When Hf2CrSi2 (space group P4/mbm) is calculated with hybrid DFT (HSE06), the atomic volume is 15.9 Å3/atom. When a (010)-oriented Sc₃GaAlN₅ surface (space group #44) (film thickness 8.8 Å) is calculated with SCAN+rVV10 (remark: doubtful: it includes the strain energy of another functional's geometry), the specific surface energy is 1.33 J/m^2.